At the DFT-LDA level, Ag4Pt5Ti3 in Cm (remark: doubtful: it includes the strain energy of another functional's geometry) shows an energy of mixing ΔE_mix (reference states: Pt2Ag and Ti2Ag, both in space group Cmmm) of -415.0 meV atom⁻¹.